First-principles data

Compound	Case	Theory	Remark	Result
the gas-phase reaction TaF3 → TaF2 + F	-	r2SCAN-D4//PBE0-D3(BJ)	a ground state's spin is unsure	reaction enthalpy at 298 K 618.6 kJ mol⁻¹
gas-phase reaction MoOCl4 + SiCl(OSiH3)3 → Mo(OSi(OSiH3)3)Cl5	second reactant: a molecular model of a chloride; surface modeled: silica	ωB97M-V//ωB97X-D3(BJ)	not checked against measurements	enthalpy of reaction at 298 K 39.1 kJ mol⁻¹; reaction free energy ΔG at 100 °C and 1 bar 117.3 kJ mol⁻¹; reaction free energy ΔG at 200 °C and 1 bar 138.4 kJ mol⁻¹; reaction free energy ΔG at 300 °C and 1 bar 159.2 kJ mol⁻¹; reaction free energy ΔG at 400 °C and 1 bar 179.8 kJ mol⁻¹
gas-phase reaction SiCl3N(C(CH3)(NCH(CH3)2))(CH(CH3)2) → SiCl3N(C(CH3)(NCH(CH3)2))(CHCH3) + CH3	-	CCSD(T)//PBE0-D3(BJ)	not checked against measurements	reaction enthalpy at 298 K 324.7 kJ mol⁻¹
gas-phase reaction Ga(NEtMe)3 + NH3 → Ga(NH2)(NEtMe)2 + HNEtMe	-	r2SCAN-D4//PBE0-D3(BJ)	not checked against measurements	reaction enthalpy at 298 K -4.3 kJ mol⁻¹
gas-phase oxidative addition Rh(EtCp)(CO) + SiH4 → RhH(EtCp)(SiH3)(CO)	-	PW6B95-D3(BJ)//ωB97X-D3(BJ)	the same calculation in ωB97M-V missed its lab check on transition metals' reaction enthalpies	enthalpy of reaction at 298 K -194.5 kJ mol⁻¹
gas-phase ligand exchange between SiCl4 and SiH3N(CH3)2 to form SiCl3N(CH3)2 and SiH3Cl	-	PW6B95-D3(BJ)//ωB97X-D3(BJ)	not checked against measurements	enthalpy of reaction at 298 K -31.4 kJ mol⁻¹
gas-phase reaction Si(NMe2)3(NEt2) → Si(NHEt)(NMe2)3 + C2H4	-	ωB97M(2)//PBE0-D3(BJ)	not checked against measurements	reaction enthalpy at 298 K 77.0 kJ mol⁻¹
gas-phase reaction Si(CH3)3(NHSi(CH3)3) + SiH(NH2)3 → SiH(CH3)3 + Si(CH3)3(NHSi(NH2)3)	second reactant: a molecular model of a hydride on nitride; surface modeled: silicon nitride	PBE0-D3(BJ)//ωB97X-D3(BJ)	not checked against measurements	enthalpy of reaction at 298 K -15.9 kJ mol⁻¹
the gas-phase reaction Hf(iPr)(OMe)3 → HfH(OMe)3 + propene	-	CCSD(T)//PBE0-D3(BJ)	not checked against measurements	reaction enthalpy at 298 K 97.9 kJ mol⁻¹
the gas-phase ligand exchange Al(CH3)2Cl + Al(C2H5)3 → Al(C2H5)(CH3)2 + Al(C2H5)2Cl	-	PBE0-D3(BJ)//ωB97X-D3(BJ)	not checked against measurements	enthalpy of reaction at 298 K -1.3 kJ mol⁻¹
gas-phase oxidative addition IrCp + SiH2Cl2 → Ir(SiH2Cl)CpCl	-	ωB97M-V//ωB97X-D3(BJ)	this method missed its lab check on transition metals' reaction enthalpies; strong spin-orbit coupling is left out	enthalpy of reaction at 298 K -304.6 kJ mol⁻¹; reaction free energy ΔG at 100 °C and 1 bar -233.5 kJ mol⁻¹; reaction free energy ΔG at 200 °C and 1 bar -213.6 kJ mol⁻¹; reaction free energy ΔG at 300 °C and 1 bar -193.7 kJ mol⁻¹; reaction free energy ΔG at 400 °C and 1 bar -173.8 kJ mol⁻¹
gas-phase reaction Al(Me-amd)(CH3)2 → Al(CH3NC(CH3)NCH2)(CH3)2 + H	Me-amd: N,N'-dimethylacetamidinate	PBE0-D3(BJ)	not checked against measurements	reaction enthalpy at 298 K 347.6 kJ mol⁻¹; ΔS_reaction (T = 298 K, P = 1 bar) 106 J/(mol K)
the gas-phase reaction Fe(hfac)3 + H2O → Fe(OH)(hfac)2 + Hhfac	hfac: hexafluoroacetylacetonato	ωB97M(2)//PBE0-D3(BJ)	not checked against measurements; a ground state's spin is unsure	reaction enthalpy at 298 K 75.9 kJ mol⁻¹
gas-phase reaction BH2(SMe) → BH + MeSH	-	PBE0-D3(BJ)	not checked against measurements	reaction enthalpy at 298 K 477.2 kJ mol⁻¹; entropy of reaction, ΔS_rxn (T = 298 K, P = 1 bar) 140 J/(mol K)
gas-phase reaction CoCp2 + H2 → CoCpH + CpH	-	ωB97M-V//PBE0-D3(BJ)	not checked against measurements; unsure, as CCSD(T) disagrees; a ground state's spin is unsure	reaction enthalpy at 298 K 147.2 kJ mol⁻¹; ΔG_rxn at 298 K and 1 bar 123 kJ mol⁻¹; ΔG_rxn at 500 K and 1 bar 106 kJ mol⁻¹; ΔG_rxn at 700 K and 1 bar 90 kJ mol⁻¹
gas-phase reaction Ta(OMe)5 + H2O → Ta(OH)(OMe)4 + MeOH	-	r2SCAN-D4//PBE0-D3(BJ)	not checked against measurements	reaction enthalpy at 298 K 4.7 kJ mol⁻¹